Formula; System; Theory; Remark; Gibbs energy of the product complex relative to the separated reactants (25 °C) [kJ/mol]
the aqueous cleavage of the Ti-N bond of Ti(OH)3-NHTi(OH)3 (a cluster model of the oxidised surface of a nitride of Ti) by HF2⁻ with NH4⁺; 3 further explicit waters, etchant at 1 mol/L, its parts already together, a path on which the metal first binds the new group; ωB97M-V/C-PCM//B3LYP-D4; "this method missed its lab check; includes the metal's uptake of water; the metal may hold too few waters; forms with a further bridge, which can be much lower, were left out"; -118.4
splitting of the Si–Si bond of the SiGe model cluster Si(GeH3)(SiH3)(OH)-SiH3 in water with OH⁻ as the etching species; associative attack at 1 molar etchant, with 3 more water molecules included explicitly; LC-ωPBE-D3(BJ)/SMD//B3LYP-D4; this method missed its lab check; -80.5
attack of aqueous F⁻, accompanied by NH4⁺, that breaks the Si–Si bond of the Si cluster model Si(OH)3-SiH3; extra explicit H2O: 3, etchant: 1 mol/L, preassociated, mechanism: associative; PBE0-D3(BJ)/SMD//B3LYP-D4; this method missed its lab check; -76.4
the aqueous cleavage of the Si-N bond of Si(NH2)3-NHSi(OH)3 (a cluster model of silicon nitride) by water (helped by H3PO4); 3 further explicit waters, etchant at 1 mol/L, associative path; PBE0-D3(BJ)/SMD//B3LYP-D4; this method missed its lab check; -109.2
HBr attack on an Al(OH)2(H2O)-SbH2 cluster representing AlSb with Al–Sb bond rupture in aqueous medium; 3 extra explicit H2O, [preassociated etchant] = 1 M, via initial coordination of the entering group to the metal; ωB97M-V/C-PCM//B3LYP-D4; "this method missed its lab check; includes the metal's uptake of water; the metal may hold too few waters"; -72.1
Si–O bond cleavage in SiF3-OSi(CH3)3 (silylated oxide or low-k film cluster model) by OH⁻ in aqueous solution; associative attack at 1 molar etchant, with 3 more water molecules included explicitly; PBE0-D3(BJ)/SMD//B3LYP-D4; this method missed its lab check; -46.8
OH⁻-mediated Si–N bond breaking in the Si(OH)3-NH2 cluster model of silicon nitride in water; 1 further explicit water, etchant at 1 mol/L, associative path; DLPNO-CCSD(T)/CBS//B3LYP-D4 plus ωB97M-V/SMD solvation; "this method missed its lab check; with so few waters the separated reactants lie too high, so the etchant seems too reactive"; -66.5
the aqueous cleavage of the Si-N bond of Si(OPO(OH)2)(OH)2-NHSiH3 (a cluster model of nitride in phosphoric acid) by HF2⁻; 3 further explicit waters, etchant at 1 mol/L, associative path; r2SCAN-D4/SMD//B3LYP-D4; this method missed its lab check; -90.9
the aqueous oxidation of the Ge-Si bond of Ge(OSiH3)2(SiH3)-SiH3 (a cluster model of SiGe under its native oxide) by peracetic acid; 3 further explicit waters, etchant at 1 mol/L, multistep oxidation; ωB97M-V/C-PCM//B3LYP-D4; this method missed its lab check; -440.4
aqueous cleavage of the Si-O bond of Si(OH)3-OH by HF with acetic acid; extra explicit H2O: 3, etchant: 1 mol/L, preassociated, mechanism: associative; PBE0-D3(BJ)/SMD//B3LYP-D4; this method missed its lab check; -8.0
the aqueous cleavage of the Hf-O bond of Hf(OH)3-OHf(OH)3 (a cluster model of HfO2) by NH2OH (by its O); 3 further explicit waters, etchant at 1 mol/L, a path on which the metal first binds the new group; ωB97M-V/SMD//B3LYP-D4; "this method missed its lab check; includes the metal's uptake of water; the metal may hold too few waters; forms with a further bridge, which can be much lower, were left out"; -69.1
splitting of Ga(OH)2(H2O)-OGa(OH)2(H2O) (model cluster for Ga2O3) at its Ga–O bond by aqueous HF with two etchant molecules taking part; 3 extra explicit H2O, [preassociated etchant] = 1 M, via initial coordination of the entering group to the metal; ωB97M-V/SMD//B3LYP-D4; "this method missed its lab check; includes the metal's uptake of water; the metal may hold too few waters; forms with a further bridge, which can be much lower, were left out"; -37.9